Simulation summary

Within DFT (PBEsol), InRuSc2 [P4/mmm] is found to have a lowest optical phonon at the zone centre (negative if imaginary) of 109.0 cm⁻¹.
CaF6Ge [Fm-3m] was studied in HSE06+BSE, where its binding energy of the lowest direct exciton equals 3.157 eV, its energy of the lowest bright exciton equals 6.564 eV and its refractive index at 589 nm with excitons equals 1.434.
RbGaGeBrCl5 [P1] was studied in DFT (PBEsol), where its static dielectric constant equals 13.6.
Within r2SCAN meta-GGA, B2Fe3Ni [Fmm2] is found to have a formation energy of -0.23 eV per atom.
Within DFT-LDA, AlGaN2 [R-3m] (at p = 16 GPa) is found to have a volume of 8.2 Å³ per atom.
Within DFT (PBEsol), ScCu4Au [F-43m] is found to have a density of states within about 0.2 eV of the Fermi level of 0.591 states/eV per atom, a shear modulus (Hill average) of 53.90 GPa, a Young's modulus (Hill average) of 144.4 GPa, an elastic constant C11 of 218.8 GPa, an elastic constant C12 of 116.1 GPa and an elastic constant C44 of 55.68 GPa.
C3Nb2Ta [P4/nmm] was studied in MS-PBEl, where its density of states within about 0.4 eV of the Fermi level equals 0.324 states/eV per atom.
HInSe [P-1] was studied in HSE06 hybrid DFT, where its calculated band gap equals 0.00 eV.
Within PET-OMAD-S (machine-learned potential), W3Nb [Cmcm] (remark: without LO-TO splitting) is found to have a highest zone-center phonon of 250 cm⁻¹.
Within DFT (PBEsol), BMg3N3 [P6_3/mmc] (at p = 4 GPa) is found to have a lowest optical phonon at the zone centre (negative if imaginary) of 42.44 cm⁻¹.
Within HISS, Cu2Hf3 [I4/mmm] (at p = 4 GPa) is found to have a calculated band gap of 0.00 eV.
Within DFT (PBEsol), LaPdGa3 [I4mm] is found to have a volume of 19.5 Å³ per atom.
Within WC, Pd3Rh2 [I4/mmm] (at the lattice parameters of Rh2Ni3) is found to have a density of states within about 0.2 eV of the Fermi level of 1.393 states/eV per atom.
Within SevenNet-l3i5 (machine-learned potential), In3O6Sc [P-6m2] is found to have a bulk modulus of 144 GPa.
HNZn2 [R-3m] was studied in DFT-LDA (remark: without LO-TO splitting), where its highest zone-center phonon equals 731 cm⁻¹.
KNaSe [P4/nmm] was studied in DFT-LDA (remark: doubtful), where its hole mass (harmonic mean over directions) equals 1.153 m_e.
Within WC, Al2PtRu [P4/mmm] is found to have a density of states within about 0.2 eV of the Fermi level of 0.173 states/eV per atom and a mean Fermi velocity of 7.445 10⁵ m/s.
Cu2HgSe2Te2Zr [Fmm2] (biaxially strained by -1% in the (100) plane) was studied in HSE06 hybrid DFT, where its calculated smallest direct gap equals 0.975 eV, its energy relative to the unstrained cell equals 1.305 meV/atom and its mean in-plane stress, positive in tension equals -0.758 GPa.
Within Hartree-Fock, CdIn2O6Zn2 [R3m] is found to have a volume of 13.5 Å³ per atom.
Within MACE-MPA-0 (machine-learned potential), Co2ILa2 [P-6m2] is found to have a formation energy of -0.68 eV per atom.
Within DFT (PBEsol), BeS4Zn3 [I-42m] is found to have an elastic constant C33 of 116.8 GPa, an elastic constant C44 of 54.77 GPa, a highest zone-centre vibration of the computed cell of 530.7 cm⁻¹, a Poisson's ratio (Hill average) of 0.290, a longitudinal speed of sound in a polycrystal of 5.945 km/s and a transverse speed of sound in a polycrystal of 3.235 km/s.
Within DFT (PBEsol), NiAs-type MgSe is found to have an elastic constant C33 of 141.3 GPa, an elastic constant C44 of 29.90 GPa, a Poisson's ratio (Hill average) of 0.269, a longitudinal speed of sound in a polycrystal of 5.138 km/s, a transverse speed of sound in a polycrystal of 2.887 km/s and an elastic Debye temperature of 350.6 K.
CN2Nb3 [Ima2] was studied in SevenNet-0 (machine-learned potential), where its shear modulus (Hill average) equals 75.64 GPa, its Young's modulus (Hill average) equals 205.8 GPa, its Poisson's ratio (Hill average) equals 0.361, its longitudinal speed of sound in a polycrystal equals 6.876 km/s, its transverse speed of sound in a polycrystal equals 3.210 km/s and its elastic Debye temperature equals 469.8 K.
Cu2Bi2O2SSe [P4mm] (-2.4% uniaxial strain along [001]) was studied in rVV10, where its energy relative to the unstrained cell equals 1.908 meV/atom and its uniaxial stress, positive in tension equals -1.427 GPa.
Within B1WC, BrClI2Rb2 [Cm] ([001]–[010] shear strain: +3.38%) is found to have a calculated band gap of 3.00 eV.
Within DFT (PBEsol), As2BaO8Zr [C2/m] is found to have an elastic Debye temperature of 346.3 K.
Within WC, Cu3Au-type InPt3 (+3.6% uniaxial deformation along [001], cell otherwise fixed) is found to have a density of states within about 0.2 eV of the Fermi level of 0.814 states/eV per atom and a mean Fermi velocity of 3.663 10⁵ m/s.
Within r2SCAN meta-GGA, Ag2KNaTe2 [P-3m1] is found to have a calculated band gap of 0.93 eV.
Within BEEF-vdW, Cu5NiPt2 [I4/mmm] (+2% biaxial (100) strain at constant perpendicular cell length) is found to have an energy relative to the unstrained cell of 10.19 meV/atom and a mean in-plane stress, positive in tension of 6.143 GPa.
GaGe2Sb [I-42d] (at p = 4.5 GPa) was studied in HSE06 hybrid DFT, where its calculated smallest direct gap equals 0.777 eV.
LiRbS [P-6m2] (at the lattice parameters of RbLiSe) was studied in revPBE0, where its calculated smallest direct gap equals 4.082 eV.
α-FSY [P4/nmm] was studied in r2SCAN meta-GGA, where its static dielectric constant equals 15.5.